Computed values

An O atom (bonded to 1 Ga and 3 Zn; 3.15 Å from the defect) at interstitial H (charge -1; as a hydroxyl; nearest metals Zn at 2.5 Å, Zn at 2.5 Å, Zn at 2.6 Å, Zn at 2.8 Å and Zn at 3.0 Å) in amorphous mixed oxide of indium, gallium and zinc in the atomic proportions 1:3:6 was studied in r2SCAN (remark: such values missed their lab check; a learned potential made the glass; it may ionize in a larger cell; metals trap two of the electrons, and in HSE06 such forms are almost never as stable as charge +1; the sign means little, as η is near 1), where its oxygen-17 quadrupolar coupling C_Q equals 2.74 MHz and its EFG asymmetry parameter η equals 0.93. An O atom (of a hydroxyl; neighbours In at 2.14 Å (which has 5 O), In at 2.22 Å (6 O), In at 2.33 Å (5 O); H at 1.001 Å; 1.0 Å from the defect) at interstitial H (charge +1; as a hydroxyl; nearest metals In at 2.5 Å, In at 2.6 Å, In at 2.7 Å, In at 2.9 Å and In at 3.0 Å) in In-Zn-O in the amorphous phase (In:Zn at. ratio 5:1) was studied in r2SCAN (remark: such values missed their lab check; a learned potential made the glass), where its oxygen-17 quadrupolar coupling C_Q equals -4.22 MHz and its EFG asymmetry parameter η equals 0.69. Within LAK on r2SCAN geometries, an O atom (bonded to 3 In and 1 Zn; 2.61 Å from the defect) at an O vacancy holding one H (charge -1; as H on metal; the missing O was bonded to 2 In, 1 Ga and 1 Zn; nearest metals Zn at 1.8 Å, In at 1.8 Å, Zn at 2.5 Å, In at 2.7 Å and In at 3.5 Å) in amorphous mixed oxide of indium, gallium and zinc in the atomic proportions 4:1:1 (remark: such values missed their lab check; a learned potential made the glass; it may ionize in a larger cell; metals trap two of the electrons, and in HSE06 such forms are almost never as stable as charge +1) is found to have an oxygen-17 quadrupolar coupling C_Q of 2.22 MHz. Within LAK on r2SCAN geometries, an O atom (bonded to 1 In, 2 Ga and 1 Zn at 1.91 to 2.39 Å) in amorphous InGaZnO4 of low density (5.53 g/cm³) (defect-free, quenched sample 5) (remark: such values missed their lab check; a learned potential made the glass) is found to have an oxygen-17 quadrupolar coupling C_Q of -2.06 MHz. Within LAK on r2SCAN geometries, an O atom (of a hydroxyl; neighbours Zn at 2.03 Å (which has 4 O), Zn at 2.05 Å (5 O), In at 2.26 Å (5 O); H at 0.979 Å; 0.98 Å from the defect) at interstitial H (charge +1; as a hydroxyl; nearest metals Zn at 2.3 Å, Zn at 2.4 Å, Zn at 2.4 Å, In at 2.5 Å and Ga at 3.0 Å) in amorphous mixed oxide of indium, gallium and zinc in the atomic proportions 4:2:3 (remark: such values missed their lab check; a learned potential made the glass) is found to have an oxygen-17 quadrupolar coupling C_Q of -5.69 MHz and an EFG asymmetry parameter η of 0.28. An O atom (bonded to 3 In; 2.93 Å from the defect) at interstitial H (charge -1; as H on metal; nearest metals In at 1.9 Å, Zn at 1.9 Å, Zn at 3.0 Å, In at 3.1 Å and In at 3.3 Å) in amorphous mixed oxide of indium, gallium and zinc in the atomic proportions 5:1:6 was studied in r2SCAN (remark: such values missed their lab check; a learned potential made the glass; usually not the lowest form at this charge), where its oxygen-17 quadrupolar coupling C_Q equals 2.03 MHz and its EFG asymmetry parameter η equals 0.49. Within LAK on r2SCAN geometries, an O atom (bonded to 4 Zn; 3.92 Å from the defect) at an O vacancy holding one H (charge +1; as H on metal; the missing O was bonded to 1 In and 3 Zn; nearest metals Zn at 1.7 Å, In at 2.2 Å, Zn at 2.4 Å, Zn at 2.5 Å and In at 3.3 Å) in In-Zn-O in the amorphous phase (In:Zn at. ratio 1:1) (remark: such values missed their lab check; a learned potential made the glass) is found to have an oxygen-17 quadrupolar coupling C_Q of 2.01 MHz. Within r2SCAN, an O atom (neighbours Zn at 1.92 Å (which has 4 O), Zn at 2.01 Å (3 O), Zn at 2.07 Å (4 O), Zn at 2.14 Å (4 O); 2.5 Å from the defect) at an O vacancy holding one H (charge +1; as H on metal; the missing O was bonded to 1 In and 3 Zn; nearest metals Zn at 1.8 Å, In at 2.1 Å, Zn at 2.3 Å, Zn at 2.5 Å and Zn at 3.6 Å) in amorphous In-Ga-Zn oxide (In:Ga:Zn = 1:1:2) (remark: such values missed their lab check; a learned potential made the glass; the sign means little, as η is near 1) is found to have an oxygen-17 quadrupolar coupling C_Q of 1.75 MHz and an EFG asymmetry parameter η of 0.94. Within LAK on r2SCAN geometries, an O atom (bonded to 4 Zn; 3.66 Å from the defect) at an O vacancy holding one H (charge -1; as H on metal; the missing O was bonded to 4 Zn; nearest metals Zn at 1.4 Å, Zn at 1.6 Å, Zn at 1.8 Å, Zn at 2.2 Å and Zn at 3.6 Å) in Ga-Zn-O in the amorphous phase (Ga:Zn at. ratio 1:5) (remark: such values missed their lab check; a learned potential made the glass; metals trap two of the electrons, and in HSE06 such forms are almost never as stable as charge +1) is found to have an oxygen-17 quadrupolar coupling C_Q of -2.90 MHz. An O atom (bonded to 2 In and 2 Zn; 3.55 Å from the defect) at interstitial H (charge +1; as a hydroxyl; nearest metals In at 2.5 Å, In at 2.6 Å, Zn at 2.8 Å, In at 3.1 Å and Ga at 3.3 Å) in amorphous mixed oxide of indium, gallium and zinc in the atomic proportions 10:1:1 was studied in HSE06 on r2SCAN geometries (remark: such values missed their lab check; a learned potential made the glass), where its oxygen-17 quadrupolar coupling C_Q equals 1.84 MHz. Within LAK on r2SCAN geometries, an O atom (neighbours Ga at 1.97 Å (which has 3 O), Ga at 1.98 Å (6 O), In at 2.08 Å (5 O), Ga at 2.28 Å (5 O); 2.54 Å from the defect) at an O vacancy holding two H (charge 0; as two H on metals; the missing O was bonded to 1 In and 2 Ga; nearest metals Ga at 1.9 Å, Ga at 2.0 Å, In at 2.2 Å, In at 3.5 Å and Ga at 3.7 Å) in In-Ga-O in the amorphous phase (In:Ga at. ratio 1:1) (remark: such values missed their lab check; a learned potential made the glass) is found to have an oxygen-17 quadrupolar coupling C_Q of 3.76 MHz and an EFG asymmetry parameter η of 0.84. An O atom (bonded to 2 Ga and 1 Zn at 1.86 to 1.94 Å) in Ga-Zn-O in the amorphous phase (Ga:Zn at. ratio 5:1) (quenched, defect-free, sample ID 2) was studied in r2SCAN with semicore states (remark: such values missed their lab check; a learned potential made the glass), where its oxygen-17 quadrupolar coupling C_Q equals 5.64 MHz.